reaction Ir(cod)(Cp)* → Ir(cyclo[CCH2CH2CHCHCH2CH2CH])(Cp)* + H* on Ir(111) precovered with 5.6 NH per nm², 1.61 nm² cell, cod: 1,5-cyclooctadiene / harmonic transition-state theory on r2SCAN+rVV10//rev-vdW-DF2 (remark: the same calculation in rev-vdW-DF2 missed its lab check on clean surfaces' barriers; the layer has a lower arrangement that the search missed; the layer rearranges into a higher form than its reference, and a lower one may exist; the search may have missed a lower arrangement of the layer; may be too fast, as any rise to the separated fragments isn't counted) / log10 of the forward rate constant in s⁻¹ (200 °C): 1.5 / log10 of the forward rate constant in s⁻¹ (300 °C): 3.5 / log10 of the forward rate constant in s⁻¹ (400 °C): 4.9 / log10 of the reaction probability per collision from the gas (300 °C, if the layer doesn't block it): -3.7
reaction Rh(EtCp)(chd)* → Rh(cyclo[CH2CHCHCHCHCH])(EtCp)* + H* on Rh(211) precovered with 7.9 O per nm², 1.78 nm² cell, chd: 1,3-cyclohexadiene / harmonic transition-state theory on RPBE//rev-vdW-DF2 (remark: the layer rearranges into a higher form than its reference, and a lower one may exist; an adsorbate's ring lies on the surface, and has nearly left its metal; may be too fast, as any rise to the separated fragments isn't counted; the reactant is unbound in this method, so this means little) / log10 of the forward rate constant in s⁻¹ (200 °C): -0.7 / log10 of the forward rate constant in s⁻¹ (300 °C): 1.7 / log10 of the forward rate constant in s⁻¹ (400 °C): 3.4